DFT results

| crystal | symmetry | system | method | remark | result |
|---|---|---|---|---|---|
| Cs₂F₆LiN | Fm3̄m | - | DFT-PBEsol | - | computed direct band gap 2.977 eV |
| C₂H₁₂Ga₂N₂ | P2₁/c | under 1.5 GPa | r²SCAN+D3(BJ) | doubtful | electron effective mass m* 1.50 m_0 |
| GeSiTaV₂Zr | Pm | - | DFT (r2SCAN) | - | a-axis length 7.154 Å; cell length b 3.618 Å; c lattice constant 7.257 Å; density ρ 8.395 g/cm³; average nearest-neighbour interatomic distance 2.576 Å; angle β between the conventional lattice vectors a and c 90.08 degrees |
| COSe | R3m | - | AFQMC | - | atomisation energy per atom 4.628 eV per atom |
| BiIn₂ | Fm3̄m | - | DFT (LDA) | - | D(E) averaged from about 0.2 eV below to about 0.2 eV above EF 0.750 states/eV per atom |
| VSn3S5Se3 | Cm | - | DFT (r2SCAN) | - | magnetic moment per atom 0.08 μ_B/atom |
| CaGd₂Zn₆ | P6/mmm | - | MACE-MPA-0 (machine-learned potential) | - | volume per atom 21.3 A^3/atom |
| MoNb₄W₅ | P4/mmm | - | PET-OMat-S (machine-learned potential) | - | volume per atom 16.9 A^3/atom |
| V2Mn3CoPb2 | R3m | - | DFT (r2SCAN) | - | density ρ 11.13 g/cm³; average nearest-neighbour interatomic distance 2.578 Å; a-axis length 4.275 Å; c lattice constant 20.93 Å; ⟨dNN⟩ (Pb site, 8-fold coordination) 2.617 Å |
| STe₆Zn₇ | I4̄m2 | - | mBEEF | - | mh* (harmonic average over directions) 0.263 m_0 |
| GaO₆Y₃ | R3 | - | CHGNet 0.3.0 (machine-learned potential) | without LO-TO splitting | ω_max(Γ) 608 cm^-1 |
| LaPt4Si | Cmmm | - | DFT-PBEsol | without LO-TO splitting | ω_max(Γ) 289 cm^-1 |